Computed values

LDA (VWN) predicts that ordered BaS$_{0.25}$Se$_{0.75}$ [R$\bar{3}$m, #166] has a m$_{h}$* (harmonic average over directions) of 0.496 m_0. r2SCAN meta-GGA predicts that antiperovskite Li$_{3}$SeH has a calculated E$_{g}$ of 4.4 eV. r2SCAN meta-GGA predicts that Zn$_{7}$Cu [Fmmm, #69] (-3% isotropic strain within the (010) plane) has a lattice constant a of 5.054 Å, a lattice constant b of 7.814 Å, a length of lattice vector c of 10.80 Å, a crystal density of 8.113 g/cm³, an average nearest-neighbor distance ⟨d$_{NN}$⟩ of 2.528 Å and a minimum first-shell coordination distance d$_{min}$ of Zn of 2.527 Å. DFT (PBEsol) gives Ba$_{6}$NiAg [P$\bar{3}$1c, #163] an elastic tensor component C$_{33}$ of 25.45 GPa, an elastic tensor component C$_{44}$ of 6.90 GPa, a VRH Poisson's ratio of 0.264, a polycrystalline longitudinal sound velocity of 2.276 km s⁻¹, a polycrystalline transverse sound velocity of 1.289 km s⁻¹ and an elastic Debye temperature θ$_{D}$ of 117.7 K.